DD-PBE0 on HSE06 geometries predicts that substitutional C on the B site complexed with substitutional O on the N site in cubic BN (net charge -1, electron spin 1/2, roughly Cs local symmetry) has a N↑ − N↓ summed over all B atoms of 0.10 electrons, a N↑ − N↓ summed over all C atoms of 0.66 electrons, a N↑ − N↓ summed over all N atoms of 0.18 electrons and a N↑ − N↓ summed over all O atoms of 0.06 electrons.